Compound & Method & Remark & Exchange frequency per pathway with a surface atom at 25 °C [s⁻¹] & Exchange frequency per pathway with a surface atom at 100 °C [s⁻¹] & Exchange frequency per pathway with a surface atom at 250 °C [s⁻¹] & Exchange frequency per pathway with a surface atom at 400 °C [s⁻¹] \\
\hline
a single W adatom on Cu(100) with Cr in a quarter of its top layer & transition-state theory on r2SCAN+rVV10 & not checked against measurements; the adatom is metastable, as it's lower once it enters or rearranges the surface; functionals disagree on its spin; the added element's arrangement is assumed; the prefactor is assumed, and may be tenfold off & 2000 & 210000 & 4.3e+07 & 8.8e+08 \\